Calculated properties

At the WC level, LaTaN2O [No. 99] shows a formation enthalpy of -2.22 eV/atom. At the MACE-MPA-0 (machine-learned potential) level, Ca2ZrSnPN3 [Pm] shows a formation enthalpy of -0.80 eV/atom.